First-principles data

Br at the coincidence interface of Cu(111) with Ru(0001), most stable site, one solute atom per 0.72 nm², matched at 13:12 surface cells, rotated by 16.1°, Ru strained by -2.7% and -2.7%
functional: r²SCAN
remark: an idealized interface, with no sites tried inside the Ru
shortest Br-Ru distance from the solute: 2.48 Å
shortest Br-Cu distance from the solute: 2.58 Å
QTAIM charge of the Br solute: -0.42 e
bromine solute atomic volume from Voronoi analysis: 13.7 Å³